DFT-PBEsol run on B2 AlRh finished: volume = 13.1 Å³/atom
DFT-r2SCAN run on Pd4Nb3Ta [I4/mmm] finished: density = 11.42 g/cm³, mean distance to the nearest neighbour = 2.799 Å, lattice constant a = 5.598 Å, lattice constant c = 8.214 Å, mean distance from Nb to its 12 nearest neighbours = 2.834 Å, mean distance from Ta to its 12 nearest neighbours = 2.834 Å
optB88-vdW run on K3ClBr2 [P-3m1], at 2 GPa finished: calculated band gap = 4.79 eV
HSE12 run on Hg4ZnS2Te3 [R3m] finished: calculated band gap = 0.00 eV